BaZrSiO5 in C2/c, neutral H interstitial, 32-atom cell by DD-RSH-CAM (remark: doubtful: differences from other cells or methods may come from unequal k-meshes, smearings or other settings) -> largest single-site spin moment (m_max) 0.557 Bohr magnetons
NiSiO3 in C2/c by r2SCAN+rVV10 -> largest single-site spin moment (m_max) 1.721 Bohr magnetons
scandium aluminate perovskite, Hf_Al, on 1 of 8 sublattice sites by HSE06 hybrid DFT (remark: doubtful: differences from other cells or methods may come from unequal k-meshes, smearings or other settings) -> largest single-site spin moment (m_max) 0.183 Bohr magnetons
monoclinic Ni2PtF8 (nickel platinum fluoride) in #12, (100) face, 9.2 Å thick film by DFT (PBEsol) (remark: not the ground state) -> largest single-site spin moment (m_max) 1.636 Bohr magnetons
tetragonal Ca2NiN2 (calcium nickel nitride) in #139 by DFT-LDA -> largest single-site spin moment (m_max) 0.893 Bohr magnetons
orthorhombic CuSiO3 (copper metasilicate) in #51 by mBEEF (remark: not the ground state) -> largest single-site spin moment (m_max) 0.715 Bohr magnetons
tetragonal Ba3Rh2O7 (barium rhodium oxide) in #139 by HSEsol -> largest single-site spin moment (m_max) 0.598 Bohr magnetons
monoclinic VAlO3 (vanadium aluminum oxide) in #11, (100) face, 14.7 Å thick film by HISS (remark: not the ground state) -> largest single-site spin moment (m_max) 1.699 Bohr magnetons
KEuSiS4 in P21/m, Al substituting for Si, 1 in 4 by HSE06 hybrid DFT -> largest single-site spin moment (m_max) 6.612 Bohr magnetons
rhombohedral RbGdSe2 (rubidium gadolinium selenide) in #166 by DFT (PBEsol) -> largest single-site spin moment (m_max) 6.939 Bohr magnetons
Li2MnTeO6 in C2 by HSE06 hybrid DFT -> largest single-site spin moment (m_max) 2.735 Bohr magnetons
monoclinic CsMoO3 (cesium molybdenum oxide) in #11, (110) face, 8.0 Å thick film by PBEsol+SOC -> largest single-site spin moment (m_max) 0.899 Bohr magnetons, maximum absolute local orbital moment 0.030 Bohr magnetons
orthorhombic ThNpO2Se2 in #74 by r2SCAN meta-GGA -> largest single-site spin moment (m_max) 3.101 Bohr magnetons
rhombohedral AgNi2IO6 in #146 by MS0 -> largest single-site spin moment (m_max) 1.477 Bohr magnetons
monoclinic CaV2O6 (calcium metavanadate) in #12, C_O (site 3 of 3), on 1 of 18 sublattice sites by DFT (PBEsol) (remark: doubtful: differences from other cells or methods may come from unequal k-meshes, smearings or other settings) -> largest single-site spin moment (m_max) 0.663 Bohr magnetons
UBiTe in P4/nmm by SCAN+rVV10 -> largest single-site spin moment (m_max) 2.701 Bohr magnetons
trigonal MnFeSi (manganese iron silicide) in #156 by MS0 (remark: not the ground state) -> largest single-site spin moment (m_max) 2.015 Bohr magnetons
orthorhombic CoNi intermetallic in #62, (001) face, 9.9 Å thick film by DFT (PBEsol) -> largest single-site spin moment (m_max) 1.978 Bohr magnetons
monoclinic BaCuCrTe3 (barium copper chromium telluride) in #11 by r2SCAN meta-GGA -> largest single-site spin moment (m_max) 3.349 Bohr magnetons
H4MnAs3NS6 in R3 by r2SCAN+rVV10 -> largest single-site spin moment (m_max) 4.439 Bohr magnetons
tetragonal RaSr2F6 (radium strontium fluoride) in #139, H_i⁰, supercell of 36 atoms by rMS-RPBEl (remark: doubtful: differences from other cells or methods may come from unequal k-meshes, smearings or other settings) -> largest single-site spin moment (m_max) 0.380 Bohr magnetons
orthorhombic ordered TiBr0.5I2.5 in #38 by HLE17 -> largest single-site spin moment (m_max) 1.045 Bohr magnetons
trigonal AcCuTeO6 (11-20) in #149, 7.8 Å thick film by r2SCAN meta-GGA -> largest single-site spin moment (m_max) 0.670 Bohr magnetons
tetragonal BaLaFeO4 (barium lanthanum iron oxide) in #107, (100) face, 9.4 Å thick film by HISS -> largest single-site spin moment (m_max) 4.166 Bohr magnetons